Calculated properties

| Formula | System | Functional | Remark | Shortest bond length N-Si [Å] | Longest bond length N-Si [Å] | Bond length N-Si (to the adsorbate) [Å] |
|---|---|---|---|---|---|---|
| clean (0001) surface of β-Si3N4 | surface N atom (bonded to 2 Si, and to Si of the adsorbate; 0.2 Å below the adsorbate-free surface's top heavy atom) beside intact adsorbed SiH2(NEt2)2, adsorbed at an areal density of 0.67/nm² | r2SCAN+rVV10 | the surface is metastable, as it has a lower form; partly dissociated, with a bond stretched by over 18%; at best metastable, as a reacted form is lower | 1.73 | 1.77 | 1.76 |